Simulation summary

low-density a-InGaZnO4 (ρ = 5.24 g/cm³), H atom (neighbours In at 2.29 Å (which has 5 O); nearest O at 2.36 and 2.42 Å) with the most spin in its sphere at interstitial H (charge 0; as H on metal; nearest metals In at 2.3 Å, Ga at 3.1 Å, In at 3.1 Å, Zn at 3.2 Å and In at 3.2 Å)
functional: HSE06 on r2SCAN geometries
remark: a learned potential made the glass; this form is never the stable one in HSE06
net s spin on the atom (in its PAW sphere): 0.333 electrons